MoP (P-6m2), suspended (0001)-oriented film, 0.48 nm in thickness,, 3 atomic layers thick, Mo-terminated top and bottom, current in the [11-20] direction at 300 K
functional: r²SCAN
remark: not checked against measurements
ballistic conductance per width: 7.44 G₀/nm
ballistic conductance per cross-sectional area: 1.21 ×10¹⁵ S/m²
ratio to the bulk's ballistic conductance per area: 2.01
ratio to the bulk's conductivity (at the same constant relaxation time): 1.55

gaseous Ir(acac), name: (acetylacetonato)iridium
functional: B2GP-PLYP-D3(BJ)//ωB97X-D3(BJ)
remark: not checked against measurements; a ground state's spin is unsure; not a one-electron transition, so may not be a spectrum's first strong band
anion vertical detachment energy: 1.41 eV

surface reaction SiH3(ads) → SiH2(ads) + H(ads) on ScSi(010) with mixed Sc/Si termination (c < a < b)
functional: optB88-vdW//rev-vdW-DF2
remark: the same calculation in rev-vdW-DF2 missed its lab check
activation barrier from the adsorbed reactant: 0.31 eV

a-InGaZnO4 (cooling rate 270 K/ps), O atom (neighbours Zn at 2.00 Å (which has 4 O), In at 2.04 Å (5 O), Ga at 2.04 Å (5 O), In at 2.33 Å (5 O); 2.92 Å from the defect) at an O vacancy (charge 0; the missing O was bonded to 2 In and 2 Zn; nearest metals Zn at 1.7 Å, In at 1.9 Å, In at 2.1 Å, Zn at 2.6 Å and Zn at 3.2 Å)
functional: r²SCAN with a full core hole
remark: such values missed their lab check; a learned potential made the glass
shift of the onset of the O K-edge absorption (relative to the same atom without the defect): -0.86 eV
shift of the centroid of the O K-edge absorption (relative to the same atom without the defect): 0.03 eV

4H-SiC (P63mc), interstitial Mg
functional: HSE
distance from the Mg atom to its nearest neighbour, C (charge +2): 2.03 Å

*CH3NH → *CH3 + *NH on the Si-terminated (110) facet of Mo3Si
functional: rev-vdW-DF2
remark: this method missed its lab check
activation barrier from the adsorbed reactant: 1.93 eV

Ru(0001) slab with a single Ag-for-Ru substitution at 4.2 Å depth
functional: rev-vdW-DF2
remark: this method missed its lab check on pure metals
substitution energy (Ag taken from solid Ag, Ru returned to solid Ru): 1.68 eV

amorphous indium gallium zinc oxide with an atomic ratio of In:Ga:Zn = 2:1:3, O atom (bonded to 2 In and 2 Zn; 3.13 Å from the defect) at interstitial H (charge +1; as a hydroxyl; nearest metals Zn at 2.5 Å, Zn at 2.5 Å, In at 2.7 Å, Zn at 2.7 Å and In at 3.0 Å)
functional: r²SCAN
remark: not checked against measurements; a learned potential made the glass; without the cell's charged background, about 0.2 eV higher per unit of positive charge; with the core hole its sign may differ
initial-state O 1s binding-energy shift (relative to its element's mean in the defect-free film): 0.36 eV
initial-state O 1s binding-energy shift (relative to the same atom without the defect): 0.07 eV